Calculated properties

ordered YAgTe0.5S1.5 [Cm]; DFT-r2SCAN; hole mass (harmonic mean over directions): 0.515 m_e; shear modulus (Hill average): 28.55 GPa; Young's modulus (Hill average): 74.73 GPa; energy of mixing from YAgS2 and YAgTe2 in the P-421m structure: 25.43 meV/atom; Poisson's ratio (Hill average): 0.309; longitudinal speed of sound in a polycrystal: 4.369 km/s
ordered SrHf0.5Zr0.5O3 [I4/m]; DFT-r2SCAN (remark: doubtful); hole mass (harmonic mean over directions): 2.281 m_e